First-principles data

Crystal & Symmetry & System & Functional & Remark & Result \\
\hline
Mn$_{2}$Rh$_{3}$Sb & No. 164 & - & AM05 & - & calculated band-gap energy 0.00 eV \\
BaMnAl6 & P4/mmm & - & DFT-r2SCAN & - & lowest optical phonon frequency at Γ (imaginary shown as negative) 72.67 cm^-1 \\
NbPtS$_{2}$Se$_{2}$ & No. 6 & - & rev-vdW-DF2 & - & mean bond length between the Nb site and its 6 nearest neighbours 2.547 Å \\
Al$_{6}$Ga$_{2}$Rh & No. 189 & - & PET-OMat-S (machine-learned potential) & - & elastic tensor component C$_{44}$ 27.17 GPa; Poisson's ratio (Voigt–Reuss–Hill average) 0.337; polycrystalline longitudinal sound velocity 5.275 km/s; transverse sound velocity v$_{t}$ of the polycrystalline aggregate 2.615 km/s; Θ$_{D}$ (elastic) 342.0 K \\
As2SSe2 & R-3m & at 2 GPa & CHGNet 0.3.0+D3(BJ) (machine-learned potential) & - & average volume per atom 20.6 Å³ per atom \\
Ga2AlN2As & Imm2 & - & MACE-MPA-0 (machine-learned potential) & doubtful: it relaxed to a cell whose proportions differ from the given one's by over 8%; without LO-TO splitting & highest-frequency Γ mode without LO–TO splitting 536 cm^-1 \\
PbGe2SSe2 & Imm2 & at 2 GPa & DFT-r2SCAN & - & threshold energy for strong absorption (10 per micrometer) 1.278 eV; reflectivity R(λ = 589 nm) 52.08 %; optical constant n at 589 nm 5.041; extinction coefficient k at 589 nm 2.364; optical constant n at 193 nm 1.056; extinction coefficient k at 193 nm 1.904 \\
AuSb$_{3}$Sn$_{2}$ & No. 8 & Imm2 atomic arrangement & optB88-vdW & - & electronic DOS in a window of about ±0.4 eV centered on the Fermi energy 0.203 states/eV per atom \\
CoCu$_{2}$Pt$_{2}$ & No. 164 & -2.4% uniaxial deformation along [0001] & EAM (force field) & - & average volume per atom 12.4 Å³ per atom \\
ordered Sn$_{0.1875}$Ge$_{0.75}$Si$_{0.0625}$ & No. 160 & under biaxial strain of -0.8% in the (0001) plane & DFT-PBEsol & - & average volume per atom 24.5 Å³ per atom \\
Ti2Mn3Al & Cmmm & - & DFT-r2SCAN & doubtful & electronic DOS in a window of about ±0.2 eV centered on the Fermi energy 0.782 states/eV per atom; DOS spin polarization near E$_{F}$ -27.45 %; maximum site-projected spin moment 3.001 μB \\
Bi$_{2}$S$_{2}$Se & No. 166 & - & CAM-B3LYP & - & calculated band-gap energy 3.99 eV \\